Computed values

1. ScMnCu4In2 in P4/mmm: r2SCAN resistivity × MFP, worst axis 16.7 ×10⁻¹⁶ Ω m², spin polarization of the current 2 %
2. Ag1 S1 Sc3 in Pnma, #62: r2SCAN resistivity × MFP, worst axis 94.3 ×10⁻¹⁶ Ω m²